First-principles data

- Pd3Au3Ga2 (space group P-62m), (10-10) surface, 6.1 Å film: r²SCAN mean nearest-neighbor separation 2.589 Å, z_max − z_min of the slab's atomic positions 4.627 Å, minimum nearest-neighbour distance 2.488 Å
- lithium gallium oxide (LiGaO₂) (space group I4̄2d, #122), (110) surface plane, slab thickness = 4.7 Å: HSE mean nearest-neighbor separation 1.790 Å, z_max − z_min of the slab's atomic positions 3.242 Å, minimum nearest-neighbour distance 1.725 Å
- Ca₂CdO₃ (space group P3̄m1, #164), (101̄0) surface plane, slab thickness = 11.7 Å: HSE mean nearest-neighbor separation 2.249 Å, z_max − z_min of the slab's atomic positions 10.43 Å, minimum nearest-neighbour distance 2.116 Å
- TaIrCo (space group P6₃/mmc, #194), (101̄0) surface plane, slab thickness = 11.0 Å: r²SCAN mean nearest-neighbor separation 2.431 Å, z_max − z_min of the slab's atomic positions 9.452 Å, minimum nearest-neighbour distance 2.253 Å
- KAuSe (space group Cmcm, #63), (010) surface plane, slab thickness = 8.1 Å: HSE mean nearest-neighbor separation 2.727 Å, z_max − z_min of the slab's atomic positions 7.744 Å, minimum nearest-neighbour distance 2.422 Å
- Ti₂PtNi₂, (100) film, slab thickness of about 10 Å, indexed in the ordered cell, Ni atoms nearest the surface replaced with Fe: GGA-PBEsol mean nearest-neighbor separation 2.454 Å, thickness d from the bottommost to the topmost atom 8.658 Å, distance from a substituted site to the nearest host atom in the film 2.513 Å
- MgCd₂S₂Te (space group P3m1, #156), (112̄0) surface plane, slab thickness = 10.6 Å: HSE mean nearest-neighbor separation 2.525 Å, z_max − z_min of the slab's atomic positions 9.724 Å, minimum nearest-neighbour distance 2.388 Å
- BaRhCu₂ (space group R3m, #160), (112̄0) surface plane, slab thickness = 8.6 Å: r²SCAN mean nearest-neighbor separation 2.547 Å, z_max − z_min of the slab's atomic positions 7.252 Å, minimum nearest-neighbour distance 2.434 Å